Task: estimate the r2SCAN+rVV10//rev-vdW-DF2 result for atomic Si adsorbed on Co/Si-terminated CoSi(100) precovered with 7.7 O per nm² (surface cell area 1.17 nm²) (remark: the same calculation in rev-vdW-DF2 missed its lab check on clean surfaces; the energy of spin polarization is rev-vdW-DF2's; the layer rearranges into a lower form than its reference; the layer has a lower arrangement that the search missed; the slab's lower magnetic state isn't used).
Answer: formation energy (against SiH4(g) and H2(g)) -0.22 eV and change in adsorption energy from the clean surface (positive if weaker) 0.04 eV

Q: What does DFT (PBEsol) give for molybdenum segregated at the Ru(0001)∥Si-terminated 3C-SiC(111) coincidence interface (Γ = 1/0.76 atoms/nm², 4:3 interface supercell, twisted by 30°, SiC lattice strained 1.4% and 1.4%) (remark: not checked against measurements; an idealized interface, with no sites tried inside the SiC)?
A: The segregation energy from a substitutional site in bulk Ru (negative if bound) (most stable site) is -0.46 eV.